compound & case & theory & remark & energy of the transition state relative to the neutral passivated site alone and an electron at the conduction edge of Si0.75Ge0.25 [eV] \\
\hline
SiO2 on Si0.75Ge0.25(001) coherently strained to Si & Si dangling bond (backed by two Si and one Ge, a model of the Pb1 centre) near the interface, 1.0 Å into the Si0.75Ge0.25 from interface 1, total charge -1, reaction: Si-H → bare Si + H in a nearby bond & DFT-r2SCAN & one path at one site in one model; the same calculation in HSE06 missed its lab check & 2.84 \\